Simulation summary

With r²SCAN + SOC + Boltzmann transport, we obtain for LiPt (P-6m2) (remark: the same calculation in r2SCAN missed its lab check) an a-axis phonon-limited resistivity at 373 K of 5.42 μΩ-cm, an electron-phonon resistivity at 373 K along [001] of 18.1 μΩ-cm and an orientationally averaged phonon-limited resistivity at 373 K of 7.07 μΩ-cm. Calculations on gaseous Ir(C5Me5)(CO) (name: carbonyl(pentamethylcyclopentadienyl)iridium) with r²SCAN-D4//ωB97X-D3(BJ) (remark: not checked against measurements) yield a first VDE of the corresponding monoanion of 1.44 eV.